| crystal | symmetry | system | functional | remark | result |
|---|---|---|---|---|---|
| zincblende gallium arsenide | #216 | Tc replacing Ga, total magnetic moment 1 μB for q = +1 and 0 μB for q = 0 | HISS | such values missed their lab check | relaxation energy (charge +1, from the geometry of charge 0) 0.08 eV; Huang Rhys factor (charge +1, from the geometry of charge 0) 3.5; effective phonon energy (charge +1, along the +1/0 configuration coordinate) 21 meV; relaxation energy (charge 0, from the geometry of charge +1) 0.08 eV; Huang Rhys factor (charge 0, from the geometry of charge +1) 3.5; effective phonon energy (charge 0, along the +1/0 configuration coordinate) 22 meV |
| wurtzite GaN | P63mc | Zn on Ga's site next to a vacancy of Ga, net spin 3 μB at charge -1 and 2 μB at charge -2 | r2SCAN meta-GGA | the spin is unsure; the pair isn't bound at some charges; such values missed their lab check | relaxation energy (charge -1, from the geometry of charge -2) 0.36 eV; Huang Rhys factor (charge -1, from the geometry of charge -2) 8.1; effective phonon energy (charge -1, along the -1/-2 configuration coordinate) 33 meV; relaxation energy (charge -2, from the geometry of charge -1) 0.38 eV; Huang Rhys factor (charge -2, from the geometry of charge -1) 8.0; effective phonon energy (charge -2, along the -1/-2 configuration coordinate) 36 meV |
| C-type yttrium oxide | - | Fe replacing Y, Y sublattice position coordinated by 6 O atoms, mean separation 2.28 Å, total spin magnetization 4 μB (charge state +1), 5 μB (charge state 0) | HSE06 hybrid DFT | such values missed their lab check | relaxation energy (charge +1, from the geometry of charge 0) 1.03 eV; Huang Rhys factor (charge +1, from the geometry of charge 0) 24; effective phonon energy (charge +1, along the +1/0 configuration coordinate) 37 meV; relaxation energy (charge 0, from the geometry of charge +1) 1.39 eV; Huang Rhys factor (charge 0, from the geometry of charge +1) 35; effective phonon energy (charge 0, along the +1/0 configuration coordinate) 35 meV |
| cubic diamond (carbon) | - | substitutional Se, total magnetic moment 1 μB for q = +1 and 0 μB for q = 0 | HISS | such values missed their lab check | relaxation energy (charge +1, from the geometry of charge 0) 0.46 eV; Huang Rhys factor (charge +1, from the geometry of charge 0) 9.1; effective phonon energy (charge +1, along the +1/0 configuration coordinate) 50 meV; relaxation energy (charge 0, from the geometry of charge +1) 0.46 eV; Huang Rhys factor (charge 0, from the geometry of charge +1) 8.4; effective phonon energy (charge 0, along the +1/0 configuration coordinate) 54 meV |
| zincblende indium phosphide | - | Pd replacing In, total magnetic moment 2 μB for q = +1 and 3 μB for q = 0 | DD-r2SCAN | the same atoms are lower as another defect; the spin is unsure; such values missed their lab check | relaxation energy (charge +1, from the geometry of charge 0) 0.09 eV; Huang Rhys factor (charge +1, from the geometry of charge 0) 5.0; effective phonon energy (charge +1, along the +1/0 configuration coordinate) 13 meV; relaxation energy (charge 0, from the geometry of charge +1) 0.11 eV; Huang Rhys factor (charge 0, from the geometry of charge +1) 5.8; effective phonon energy (charge 0, along the +1/0 configuration coordinate) 15 meV |
| α-alumina | - | Ta replacing Al, total magnetic moment 2 μB for q = 0 and 3 μB for q = -1 | HSE06 hybrid DFT | such values missed their lab check | relaxation energy (charge 0, from the geometry of charge -1) 1.10 eV; Huang Rhys factor (charge 0, from the geometry of charge -1) 13; effective phonon energy (charge 0, along the 0/-1 configuration coordinate) 73 meV; relaxation energy (charge -1, from the geometry of charge 0) 1.10 eV; Huang Rhys factor (charge -1, from the geometry of charge 0) 14; effective phonon energy (charge -1, along the 0/-1 configuration coordinate) 72 meV |
| diamond cubic Si | Fd-3m | Cd on Si's site, net spin 1 μB at charge -1 and 0 μB at charge -2 | r2SCAN meta-GGA | such values missed their lab check | relaxation energy (charge -1, from the geometry of charge -2) 0.06 eV; Huang Rhys factor (charge -1, from the geometry of charge -2) 2.7; effective phonon energy (charge -1, along the -1/-2 configuration coordinate) 21 meV; relaxation energy (charge -2, from the geometry of charge -1) 0.08 eV; Huang Rhys factor (charge -2, from the geometry of charge -1) 3.4; effective phonon energy (charge -2, along the -1/-2 configuration coordinate) 23 meV |
| wurtzite aluminum nitride | - | Pd replacing Al, total magnetic moment 2 μB for q = +1 and 3 μB for q = 0 | HSE06 hybrid DFT | such values missed their lab check | relaxation energy (charge +1, from the geometry of charge 0) 0.63 eV; Huang Rhys factor (charge +1, from the geometry of charge 0) 15; effective phonon energy (charge +1, along the +1/0 configuration coordinate) 33 meV; relaxation energy (charge 0, from the geometry of charge +1) 0.70 eV; Huang Rhys factor (charge 0, from the geometry of charge +1) 16; effective phonon energy (charge 0, along the +1/0 configuration coordinate) 34 meV |
| wurtzite zinc oxide | - | Sb replacing Zn, spin magnetic moments of 0 and 1 μB in charge states +3 and +2, respectively, metastable in charge state +2 | HSE06 hybrid DFT | one charge is never the lowest (negative U); from an extrapolated curve; such values missed their lab check | relaxation energy (charge +2, from the geometry of charge +3) 0.67 eV; Huang Rhys factor (charge +2, from the geometry of charge +3) 15 |
| h-boron nitride | #194 | Si replacing B, total magnetic moment 0 μB for q = +1 and 1 μB for q = 0 | HSE06 hybrid DFT | from an extrapolated curve; such values missed their lab check | relaxation energy (charge 0, from the geometry of charge +1) 2.26 eV |
| β-gallium oxide | - | native O interstitial, spin magnetic moments of 1 and 0 μB in charge states -1 and -2, respectively, metastable in charge state -2 | DD-r2SCAN | one charge is never the lowest (negative U); such values missed their lab check | relaxation energy (charge -1, from the geometry of charge -2) 2.20 eV; relaxation energy (charge -2, from the geometry of charge -1) 2.44 eV |
| bixbyite indium oxide | #206 | vacancy on the In sublattice complexed with Sn replacing In, at In sites with 6 O neighbors (average 2.18 Å) and 6 O neighbors (average 2.19 Å), spin moment 1 μB in the +1 charge state and 0 μB in the 0 charge state | r2SCAN meta-GGA | one charge is never the lowest (negative U); a lower electronic state was found; such values missed their lab check | relaxation energy (charge +1, from the geometry of charge 0) 0.99 eV; Huang Rhys factor (charge +1, from the geometry of charge 0) 30; effective phonon energy (charge +1, along the +1/0 configuration coordinate) 29 meV; relaxation energy (charge 0, from the geometry of charge +1) 1.21 eV; Huang Rhys factor (charge 0, from the geometry of charge +1) 38; effective phonon energy (charge 0, along the +1/0 configuration coordinate) 29 meV |